Computed values

Formula & Symmetry & Functional & net magnetic moment μ [μB per atom] \\
\hline
barium disulfide & C2/c & r2SCAN meta-GGA & 0.00 \\
silver thioarsenite & R3c & r2SCAN meta-GGA & 0.00 \\
ZnV3O7 & Pnma & r2SCAN+U & 0.27 \\
Mg6MnO8 & Fm-3m & r2SCAN meta-GGA & 0.00 \\
ordered K1.5Li1.5P & R-3m & r2SCAN meta-GGA & 0.00 \\
Sr4Hf3O10 & I4/mmm & r2SCAN meta-GGA & 0.00 \\
Ca2YBiO6 & R3 & r2SCAN meta-GGA & 0.00 \\
ZrW7 & Im-3m & r2SCAN meta-GGA & 0.00 \\